{"compound": "amorphous In-Zn oxide (In:Zn = 1:3)", "system": "Zn atom (bonded to 4 O; 3.35 Å from the defect) at an O vacancy holding one H (charge +1; as H on metal; the missing O was bonded to 2 In and 1 Zn; nearest metals Zn at 1.8 Å, In at 2.1 Å, Zn at 2.7 Å, In at 2.7 Å and Zn at 2.9 Å)", "method": "r2SCAN", "remark": "such values missed their lab check; a learned potential made the glass; includes a lasting rearrangement of the glass", "zinc-67 quadrupolar coupling C_Q [MHz]": -22.0, "η (EFG)": 0.82}
{"compound": "amorphous InGaZnO4 of low density (5.24 g/cm³)", "system": "Zn atom (bonded to 4 O at 1.88 to 2.02 Å), defect-free, quenched sample 1", "method": "LAK on r2SCAN geometries", "remark": "such values missed their lab check; a learned potential made the glass", "zinc-67 quadrupolar coupling C_Q [MHz]": -19.0}
{"compound": "amorphous In-Ga-Zn oxide (In:Ga:Zn = 2:1:1)", "system": "Zn atom (bonded to 3 O; 3.99 Å from the defect) at interstitial H (charge +1; as a hydroxyl; nearest metals Zn at 2.4 Å, Ga at 2.5 Å, In at 2.7 Å, Zn at 2.8 Å and Ga at 3.1 Å)", "method": "r2SCAN", "remark": "such values missed their lab check; a learned potential made the glass", "zinc-67 quadrupolar coupling C_Q [MHz]": 52.9, "η (EFG)": 0.49}
{"compound": "amorphous oxide with a metal composition of In:Ga:Zn = 1:2:1", "system": "Zn atom (bonded to 4 O at 1.91 to 2.26 Å), quenched structure 1, no defects", "method": "HSE06 on r2SCAN geometries", "remark": "such values missed their lab check; a learned potential made the glass", "zinc-67 quadrupolar coupling C_Q [MHz]": 34.8}
{"compound": "amorphous oxide with a metal composition of In:Ga:Zn = 5:1:6", "system": "Zn atom (bonded to 4 O; 3.50 Å from the defect) at an O vacancy (charge 0; the missing O was bonded to 2 In and 2 Zn; nearest metals Zn at 2.1 Å, In at 2.3 Å, Zn at 2.3 Å, In at 2.5 Å and Zn at 2.9 Å)", "method": "HSE06 on r2SCAN geometries", "remark": "such values missed their lab check; a learned potential made the glass; it may ionize in a larger cell", "zinc-67 quadrupolar coupling C_Q [MHz]": 24.1}
{"compound": "amorphous oxide with a metal composition of In:Ga:Zn = 3:1:1", "system": "Zn atom (bonded to 4 O; to 5 O without the defect; 2.66 Å from the defect) at an O vacancy (charge +2; the missing O was bonded to 2 In and 2 Zn; nearest metals Zn at 2.2 Å, Zn at 2.7 Å, In at 2.9 Å, Ga at 3.1 Å and Ga at 3.1 Å)", "method": "LAK on r2SCAN geometries", "remark": "such values missed their lab check; a learned potential made the glass", "zinc-67 quadrupolar coupling C_Q [MHz]": 11.3}
{"compound": "non-crystalline In-Zn oxide of metal composition In:Zn = 1:2", "system": "Zn atom (bonded to 4 O at 1.97 to 2.04 Å) (the higher in coupling of 2 such), quenched structure 2, no defects", "method": "r2SCAN", "remark": "such values missed their lab check; a learned potential made the glass", "zinc-67 quadrupolar coupling C_Q [MHz]": 10.1, "η (EFG)": 0.60}
{"compound": "amorphous In-Zn oxide (In:Zn = 1:5)", "system": "Zn atom (bonded to 4 O; 1.91 Å from the defect) at an O vacancy (charge +2; the missing O was bonded to 4 Zn; nearest metals Zn at 1.9 Å, Zn at 2.0 Å, Zn at 2.1 Å, Zn at 2.5 Å and Zn at 2.9 Å)", "method": "HSE06 on r2SCAN geometries", "remark": "such values missed their lab check; a learned potential made the glass", "zinc-67 quadrupolar coupling C_Q [MHz]": 21.3}